Simulation summary

Formula & Space group & Case & Method & Remark & Result & measured \\
\hline
hexagonal magnesium niobium nitride (MgNb2N3) & P63/mcm & - & PBEsol & - & calculated energy gap 0.00 eV & - \\
SnGeSi2 & Pna21 & - & HSE06 & - & lattice contribution to the thermal conductivity at 300 K, maximum over all directions (Boltzmann transport, HSE06) 28.87 W/(m K); HSE06 isotope effect P = κ_pure/κ_nat − 1 on the lattice thermal conductivity at 300 K 9.5 % & - \\
TlAlSe2 & I4/mcm & - & r2SCAN+rVV10 & - & ρ 6.24 g/cm³; energy above the convex hull of competing phases -70 meV per atom; cohesive energy 3.75 eV/atom & - \\
CuAu-ordered GaAlAs2 & P-4m2 & temperature: 300 & Boltzmann equation in the hybrid HSE06 & - & average lattice thermal conductivity at 300 K from the Boltzmann transport equation (HSE06) 43.04 W/(m K); HSE06-BTE phonon thermal conductivity at 300 K, minimised over all directions 39.26 W/(m K); HSE06 Boltzmann-transport lattice thermal conductivity anisotropy (highest/lowest direction) at 300 K 1.14; mean relative phonon linewidth at 300 K (BTE, HSE06) 0.33 %; fractional contribution of the wave-like channel to κ_ph at T = 300 K (BTE, HSE06 force constants) 0.07 % & Al0.5Ga0.5As (alloy, F-43m): thermal conductivity = 11 W/(m K) (alloy) \\
Au10Ga2Al33N35 & P3m1 & - & r2SCAN, from the optical spectrum & - & plasma frequency ω_p of the free electrons 2.70 eV & - \\
V3Mn3Si2 & R32 & - & r²SCAN & - & atomic volume 12.0 Å³/atom & - \\
trigonal zirconium niobium telluride (ZrNb2Te6) & P-31m & - & r2SCAN+D4 & - & atomic volume 28.6 Å³/atom & - \\
monoclinic ordered Sn0.5Ge0.5S & P21/m & - & r2SCAN+rVV10 & - & modulus of rigidity 22 GPa; elastic modulus 53 GPa & - \\
orthorhombic barium lanthanum gallium oxide (BaLaGaO4) & P212121 & temperature: 300 & r²SCAN & - & largest principal value of the lattice thermal conductivity tensor at 300 K calculated with the r²SCAN functional 2.07 W/(m K); Tr(κ_L)/3 of the isotopically pure material at 300 K (BTE, r2SCAN functional) 2.00 W/(m K); 4-phonon to total scattering rate ratio for heat-carrying modes (phonon BTE, r2SCAN, 300 K) 7.8 %; mean free path above which phonons carry half of the heat at 300 K (Boltzmann transport, r²SCAN) 23.0 nm; component of the lattice thermal conductivity tensor along b at 300 K (DFT-r2SCAN, BTE) 2.07 W/(m K); lattice thermal conductivity along the c axis at 300 K (BTE, r2SCAN) 2.04 W/(m K) & - \\
tetragonal gallium germanide (GaGe2) & I41/amd & wavelength: 830, thickness: 10 & r2SCAN, for the best-conducting or the mean polarisation & above a zero of ε1 at 2.15 eV that is too damped to count & energy of the lowest-lying plasmon mode for the most conducting or the mean polarization 15.33 eV & - \\
CsIn2SbAs & Pmmn & spin-orbit: if heavy & the Boltzmann equation for a metal (on r2SCAN's electron-phonon coupling, with PBEsol's spin-orbit correction) & - & r2SCAN electron-phonon resistivity at 300 K, SOC-corrected where applicable 48.51 μΩ cm; phonon-limited resistivity along the most conductive direction at 300 K 23.32 μΩ cm; electrical resistivity anisotropy ratio (max/min) 168.29; electron mean free path λ at 300 K (r2SCAN, with any SOC correction) 8.6 nm; r2SCAN Drude scattering time τ of electrons at 300 K, including any SOC correction 8.2 fs; ρ(300 K) for 8 nm × 8 nm wire (r2SCAN, SOC-corrected where applicable) 38.5 μΩ cm & - \\
orthorhombic intermetallic Ho2Pt & Pnma & - & r²SCAN & - & ρ 11.98 g/cm³; energy above the convex hull of competing phases -27 meV per atom; density of states at the Fermi level 0.86 per eV per atom & - \\